First-principles data

Formula, Symmetry, Case, Functional, Remark, Result
InGaAl₄Sb₆, Pm, "neutral antisite aluminum on the indium sublattice, relative to the pure elements, supercell of 48 atoms", HSE06, doubtful: it includes the strain energy of another functional's geometry, formation energy -0.20 eV
ZnIn₃AsSe₄, P1, "germanium-for-indium substitution (site 2 of 3), on 1 of 12 sublattice sites", PBEsol, "doubtful: the moment doesn't fit the electron count, so bands are partly filled on this k-mesh", net spin moment of the cell 0.888 μB; largest spin moment on one atom 0.133 μB